Pd3Pt2Ag3 (Amm2) / EAM (force field) / average volume per atom: 15.3 Å3/atom
ordered Cd₀.₂Hg₀.₄Zn₀.₄Te(100) surface (#119), film 6.7 angstroms in thickness / PET-OMAD-S (machine-learned potential) / surface energy σ: 0.25 J/m²
ordered ZrSiTe₀.₅S₀.₅ (#99) / OFR2 / calculated band gap E_g: 0.00 eV
Sr₂PdNiAs₄(110) surface (#38), film 7.8 angstroms in thickness / HISS / vacuum work function: 3.80 eV
MgZn₆O₇ (#119), Fe substituting for Zn (site 3 of 3), 16.7% Fe substitution / DFT-r2SCAN (remark: doubtful: the moment doesn't fit the electron count, so bands are partly filled on this k-mesh) / calculated maximum gap around the Fermi energy: 0.478 eV / calculated HOMO-LUMO gap: 0.000 eV
CdHg2Se3 (Cc), (010) surface, 6.5 Å film / DFT-HSE06 (remark: doubtful: it includes the strain energy of another functional's geometry) / surface energy σ: 0.26 J/m²
BaSrPtSi(11-20) surface (#160), film 10.7 angstroms in thickness / r2SCAN+SOC (remark: doubtful: it includes the strain energy of another functional's geometry) / surface energy σ: 0.62 J/m²
VFe2Pt3 (P4/mmm), (110) surface, 7.6 Å film / DFT-r2SCAN (remark: doubtful) / surface energy σ: 2.42 J/m²